Computed values

At the harmonic transition-state theory on RPBE//rev-vdW-DF2 level, the reaction Co(iPr-amd)2* → Co(iPr-amd)* + iPr-amd* on Si-terminated CoSi2(111) (iPr-amd: N,N'-diisopropylacetamidinate) (remark: may be bound too weakly, as this method favours another spin; the reactant is unbound in this method, so this means little) shows a 200 °C forward rate constant, log10(k/s⁻¹) of 10.0, a 300 °C forward rate constant, log10(k/s⁻¹) of 10.4 and a 400 °C forward rate constant, log10(k/s⁻¹) of 10.7.

At the harmonic transition-state theory on rev-vdW-DF2 level, MoO₂F₂(ads) → MoO₂F(ads) + F(ads) on Mo(110) at a Si precoverage of 10.7 nm⁻² (1.12 nm² cell) (remark: this method missed its lab check on clean surfaces' barriers; the surface itself rearranges; an adsorbed state may be short-lived; no saddle, as the path falls straight to the products; may be too fast, as any rise to the separated fragments isn't counted) shows a 200 °C forward rate constant, log10(k/s⁻¹) of 12.1, a 300 °C forward rate constant, log10(k/s⁻¹) of 12.2 and a 400 °C forward rate constant, log10(k/s⁻¹) of 12.3.

At the harmonic transition-state theory on rev-vdW-DF2 level, the SiHCl₃* → SiHCl₂* + Cl* step on a CoSi(100) slab with Co/Si termination and 2.6 acac per nm² already adsorbed (1.56 nm² cell, acac: acetylacetonate) (remark: this method missed its lab check on clean surfaces' barriers; a lower path may have been missed; DFT didn't follow the whole path) shows a 200 °C forward rate constant, log10(k/s⁻¹) of -0.5, a 300 °C forward rate constant, log10(k/s⁻¹) of 1.5, a 400 °C forward rate constant, log10(k/s⁻¹) of 3.0, a log10 of the reverse rate constant in s⁻¹ at 300 °C, per site at unit coverages of -3.8 and a log10 of the probability of reaction per impinging gas molecule at 300 °C, provided the layer does not block it of -10.3.

According to harmonic transition-state theory on rev-vdW-DF2, the elementary step Al(CH₃)₂Cl* → Al(CH₃)₂* + Cl* on Al₃Sc(111) (Al/Sc termination) precovered with 3.0 cyclopentadienyl (Cp) per nm² (2.03 nm² cell) (remark: this method missed its lab check on clean surfaces' barriers; the surface itself rearranges; the saddle has no imaginary mode on a rigid slab; may include a further rebuilding of the surface; may be too fast, as any rise to the separated fragments isn't counted) has a 200 °C forward rate constant, log10(k/s⁻¹) of 9.0, a 300 °C forward rate constant, log10(k/s⁻¹) of 9.6 and a 400 °C forward rate constant, log10(k/s⁻¹) of 10.0.

At the harmonic transition-state theory on r²SCAN+rVV10//rev-vdW-DF2 level, the reaction cyclo[C(CH2CH3)CH2CH2CHCH]* → EtCpH* + H* on Al-terminated NiAl(100) (EtCpH: 1-ethylcyclopentadiene) (remark: the same calculation in rev-vdW-DF2 missed its lab check on barriers; the barrier may be too low, as DFT didn't follow the whole path) shows a 200 °C forward rate constant, log10(k/s⁻¹) of 4.7, a 300 °C forward rate constant, log10(k/s⁻¹) of 6.2, a 400 °C forward rate constant, log10(k/s⁻¹) of 7.3 and a log10 of the reverse rate constant in s⁻¹ at 300 °C, per site at unit coverages of 1.4.

At the harmonic transition-state theory on r²SCAN+rVV10//rev-vdW-DF2 level, ligand detachment from adsorbed Rh(cyclo[C(CHCH₃)CHCHCHCH])(cod) to form Rh(cod)* and cyclo[C(CHCH₃)CHCHCHCH]* on Rh(111) (cod: 1,5-cyclooctadiene) (remark: the same calculation in rev-vdW-DF2 missed its lab check on barriers; an adsorbate's ring lies on the surface, and has nearly left its metal; the slab's lower magnetic state isn't used) shows a 200 °C forward rate constant, log10(k/s⁻¹) of 12.9, a 300 °C forward rate constant, log10(k/s⁻¹) of 13.0 and a 400 °C forward rate constant, log10(k/s⁻¹) of 13.0.

According to harmonic transition-state theory on optB88-vdW//rev-vdW-DF2, the reaction CH₃OH* → CH₃* + OH* on Ru(0001) precovered with 1.3 PhEt per nm² (1.59 nm² cell, PhEt: ethylbenzene) (remark: the same calculation in rev-vdW-DF2 missed its lab check on clean surfaces' barriers; only an estimate, as no saddle converged) has a 200 °C forward rate constant, log10(k/s⁻¹) of 1.2, a 300 °C forward rate constant, log10(k/s⁻¹) of 3.1, a 400 °C forward rate constant, log10(k/s⁻¹) of 4.4, a log10 of the reverse rate constant in s⁻¹ at 300 °C, per site at unit coverages of -3.9 and a log10 of the probability of reaction per impinging gas molecule at 300 °C, provided the layer does not block it of -7.7.

At the harmonic transition-state theory on rev-vdW-DF2 level, the reaction H2* + I* → HI* + H* on Si/Ti-terminated Ti5Si3(0001) (remark: this method missed its lab check on barriers; the program warned about an electronic state; the barrier may be too low, as DFT didn't follow the whole path) shows a common logarithm of the rate constant of the forward reaction in s⁻¹ per site, at 200 °C and unit coverages of -15.5, a common logarithm of the rate constant of the forward reaction in s⁻¹ per site, at 300 °C and unit coverages of -10.7, a common logarithm of the rate constant of the forward reaction in s⁻¹ per site, at 400 °C and unit coverages of -7.4 and a log10 of the reverse rate constant in s⁻¹ at 300 °C, per site at unit coverages of -1.0.